Simulation summary

[r²SCAN+rVV10] rhombohedral CuZrGeTe3 (No. 160) (remark: the magnetic order is undecided): largest local moment = 0.40 μ_B, spontaneous magnetization = 0.00 T, abs(P(E_F)) = 0.0 %, FM stabilisation energy against the most favourable competing order = -1.6 meV per magnetic atom
[PBE] CrSi2 (I4/mmm), (103) surface, no spin: WF = 4.56 eV; vs lab value: CrSi2 (P6222): work function 3.78 eV
[r²SCAN+rVV10] AlSiAsSe (P-3m1), (0001) surface: ionisation energy I at the semilocal level = 4.32 eV, electron affinity (semilocal DFT) = 3.88 eV
[r²SCAN+D4] orthorhombic boron oxyfluoride (BOF) (No. 29): volumetric mass density = 2.75 g/cm^3, formation energy with respect to competing phases = -15 meV per atom
[HSE (32% exact exchange)] Al33Ga13B2N48:C at a strain of −2%: ΔE_mix (unstrained binary reference) = 124 meV per cation
[r²SCAN+rVV10] tetragonal Sr2ScIrSb2 (No. 115), (001) slab: WF = 2.32 eV
[r2SCAN] orthorhombic LaMg2Pd (No. 63): volumetric mass density = 5.15 g/cm^3, formation energy with respect to competing phases = -27 meV per atom, atomisation energy per atom = 3.41 eV/atom, Fermi-level density of states = 0.52 per eV per atom
[r²SCAN+rVV10] tetragonal K5Ru4Zn2As6 (No. 139): net magnetization = 0.00 μB per atom